{"compound": "gaseous ScCl3(NMe3)", "method": "PBE0-D3(BJ)", "Sc-Cl distance (centre to ligand) [Å]": 2.306, "Sc-N distance (centre to ligand) [Å]": 2.241, "intrinsic atomic orbital charge on the central Sc [e]": 1.24, "Bader charge on the central Sc [e]": 2.00}
{"compound": "gaseous ScCl2(OMe)", "system": "name: dichloro(methoxo)scandium", "method": "ωB97X-D3(BJ)", "Sc-Cl distance (center to ligand) [Å]": 2.302, "Sc-O distance [Å]": 1.820, "Cl-Sc-Cl angle [degrees]": 123, "Cl-Sc-O angle [degrees]": 119}
{"compound": "gaseous ScCl2(SH)", "system": "name: dichloro(sulfanyl)scandium", "method": "ωB97X-D3(BJ)", "Sc-Cl distance (center to ligand) [Å]": 2.277, "Sc-S distance [Å]": 2.354, "Cl-Sc-Cl angle [degrees]": 125, "smallest Cl-Sc-S angle [degrees]": 117, "largest Cl-Sc-S angle [degrees]": 118}
{"compound": "encounter complex in the gas-phase silyl-transfer reaction between ScCl3 and Si2H6 yielding Sc(SiH3)Cl2 and SiH3Cl", "system": "spin singlet", "method": "ωB97X-D3(BJ)", "Sc-Cl distance (bond that the reaction breaks) [Å]": 2.29, "Sc-Cl Mayer bond order (bond that the reaction breaks)": 1.03, "Si-Si distance (bond that the reaction breaks) [Å]": 2.34, "Si-Si Mayer bond order (bond that the reaction breaks)": 0.91, "Sc-Si distance (bond that the reaction forms) [Å]": 3.16, "Sc-Si Mayer bond order (bond that the reaction forms)": 0.20}
{"compound": "the gas-phase protolysis ScCl3 + HN(CH3)2 → Sc(N(CH3)2)Cl2 + HCl", "method": "ωB97X-D3(BJ)", "Sc-Cl distance (reacting bond in the first reactant) [Å]": 2.27, "Sc-Cl Mayer bond order (reacting bond in the first reactant)": 1.09, "Hirshfeld charge on the Sc in the first reactant [e]": 0.70, "H-N distance (reacting bond in the second reactant) [Å]": 1.01, "H-N Mayer bond order (reacting bond in the second reactant)": 0.98}
{"compound": "gas-phase silylation ScCp2Cl + SiH4 → Sc(SiH3)Cp2 + HCl", "method": "ωB97X-D3(BJ)", "Sc-Cl distance (reacting bond in the first reactant) [Å]": 2.37, "Sc-Cl Mayer bond order (reacting bond in the first reactant)": 1.00, "Hirshfeld charge on the Sc in the first reactant [e]": 0.44, "H-Si distance (reacting bond in the second reactant) [Å]": 1.48, "H-Si Mayer bond order (reacting bond in the second reactant)": 0.96}
{"compound": "gaseous ScCl2I", "method": "PBE0-D3(BJ)", "Sc-Cl distance (centre to ligand) [Å]": 2.264, "Sc-I distance (centre to ligand) [Å]": 2.646, "intrinsic atomic orbital charge on the central Sc [e]": 1.25, "Bader charge on the central Sc [e]": 1.95}
{"compound": "gaseous ScCl3(AsH3)", "system": "name: (arsine)trichloroscandium", "method": "ωB97X-D3(BJ)", "Sc-Cl distance (center to ligand) [Å]": 2.289, "Sc-As distance [Å]": 2.742, "smallest As-Sc-Cl angle [degrees]": 94, "largest As-Sc-Cl angle [degrees]": 95, "smallest Cl-Sc-Cl angle [degrees]": 119, "largest Cl-Sc-Cl angle [degrees]": 120}